[r2SCAN+rVV10] a-InGaZnO4 surface at a coverage of 6.9 OH/nm², band of the O-H stretch of OH bonded to Ga and In (2 modes per cell) at the reacting site before the step O-H* + AlMe3 → O-AlMe2* + CH4, lateral cell size 1.2 nm² (remark: such values missed their lab check in r2SCAN+rVV10; one small patch, and a learned potential made the glass): harmonic wave number of the lowest-energy mode in the band = 3772 cm-1, max. harmonic freq. in the band = 3804 cm-1, ω_harm for an E-field along the surface normal = 3794 cm-1, band position (harmonic, electric vector parallel to the surface) = 3782 cm-1
[r2SCAN + one-dimensional multiphonon theory with HSE06 coupling] zinc-blende AsGa, As-site Se next to a vacant As site, net magnetization 0 μB (q = 0), 1 μB (q = -1) (remark: one charge is never the lowest (negative U); the same atoms are lower as another defect; it has rearranged away from the named sites; one vibration describes it poorly; depends on where the coupling is taken; such values missed their lab check badly, and real capture can be far faster): direct nonradiative multiphonon electron capture cross section at T = 300 K, initial charge state 0 = 6.1e-22 cm²
[r2SCAN+rVV10] S_O substitutional defect near the interface of amorphous HfO2 on 1L WS2, 0.7 Å into the amorphous HfO2 from interface 1, at a site bonded to 2 Hf, Fermi level at the VBM of monolayer WS2, against orthorhombic S8 and O2 molecules (remark: one site in one model; not checked against measurements): formation energy, charge state +1 = 2.59 eV, formation energy, charge state 0 = 2.79 eV
[CCSD(T)//ωB97X-D3(BJ)] gas-phase negative ion formation via e⁻ + GeCl3(OSiH3) → GeCl2(OSiH3) + Cl⁻ (remark: not checked against measurements): thermochemical threshold at 0 K = 0.42 eV
[ωB97M-V//ωB97X-D3(BJ)] the gas-phase dissociation CoCp(thf) → CoCp + THF, thf: tetrahydrofuran (remark: not checked against measurements): bond dissociation energy at 0 K = 1.05 eV
[r2SCAN+rVV10] aminated monoclinic HfO2(001), with 3.8 bridging NH2 and 3.8 bridging OH per nm², surface Hf atom (bonded to 5 O and N, and to As of the adsorbate; 1.3 Å below the adsorbate-free surface's top heavy atom) beside intact adsorbed AsH3, coverage 0.95 per nm² (remark: the surface is metastable, as it has a lower form): Hf-O bond length (min) = 1.99 Å, longest Hf–O bond length = 2.22 Å, d_Hf-N = 2.21 Å, length of the Hf-As bond to the adsorbed species = 3.16 Å
[r2SCAN+rVV10 with HSE06 band edges] stibnite Sb2S3 (Pnma), Hf on Sb's site, on the 4c site with 5 S neighbours at a mean 2.70 Å, in the growth that favours it most, with chemical potentials relative to the elements of -4.35 eV for Hf and 0 eV for Sb (remark: not checked against measurements): formation energy E_f of the defect with charge +1 for a Fermi level at the top of the valence band = -0.28 eV, formation energy E_f of the defect with charge 0 for a Fermi level at the top of the valence band = 1.23 eV, formation energy E_f of the defect with charge -1 for a Fermi level at the top of the valence band = 2.58 eV, defect formation energy at mid-gap = 0.63 eV
[DD-PBE0 on HSE06 geometries] 4H-CSi (P6_3mc), C-site B next to Si-site Be, 4H polytype, charge 0, spin 1/2, on the hexagonal site of Si and the quasi-cubic site of C, about Cs symmetry, nucleus: Si with 4 C at 1.86 to 1.90 Å, 3.68 Å from the atom with the most spin, mean of 2 alike (remark: this charge is never the stable one; probably depends on the cell's size; the isotropic part lacks core polarization): isotropic HFCC of ²⁹Si = 9.02 MHz, anisotropic ²⁹Si hyperfine constant b (A∥ = a + 2b) = -0.61 MHz
[r²SCAN] Ni2Al3 (P-3m1), Y migration by the vacancy mechanism, on Ni's site, paired with a vacancy of Ni (remark: in the lowest pair an atom of Al has filled the Ni vacancy and left its own site empty): Y magnetic moment in the lowest-energy configuration = 0 Bohr magnetons, relaxation volume in the lowest-energy state = 13.9 Å³, d_min(Y-Al) in the lowest-energy configuration = 2.89 Å, d_min(Y-Ni) in the lowest-energy configuration = 2.97 Å
[DD-RSH-CAM] paraguanajuatite (Bi2Se3), Bi-site vanadium (remark: this method missed its lab check on levels): zero-phonon line energy E_ZPL for capture of an electron by the defect with charge 0 = 0.46 eV, reorganization energy for electron capture by the q = 0 defect = 0.32 eV, mean phonon energy ħω for electron capture at q = 0 = 18 meV, Huang–Rhys factor S (lower bound, electron capture, q = 0) = 18.1, classical nonradiative multiphonon (NMP) barrier for electron capture in charge state 0 = 0.02 eV
[rev-vdW-DF2] SiH2I2 adsorbed on Si-terminated IrSi(011) (axes b < a < c) precovered with 7.6 Si per nm², simulation cell of 1.57 nm² in the surface plane (remark: this method missed its lab check on clean surfaces; an adsorbed state may be short-lived; it may split as it lands; it binds differently on the clean surface): ΔE_ads relative to the clean surface (positive = weaker adsorption) = 0.14 eV
[PBEsol on rescaled r2SCAN geometries] NTa (P-6m2), interstitial S (S_i) diffusion, in its equilibrium configuration S kicks out a host N atom and occupies its site (remark: not checked against measurements; the small cell strains the interstitial, raising its energy; the small cell strains the saddle, raising its energy; a lower path may have been missed): migration barrier for 3D diffusion without ZPE correction = 6.07 eV, ZPE-corrected 3D migration barrier (ZPE from r2SCAN) = 6.07 eV